Pt2Cu3 (R-3m), +2.4% biaxial strain in the (0001) plane by SevenNet-l3i5 (machine-learned potential) → lowest optical phonon at the zone centre (negative if imaginary) 51.83 cm⁻¹
Ta2W3N5 (P-6m2) by HSE06 → density of states within about 0.2 eV of the Fermi level 0.347 states/eV per atom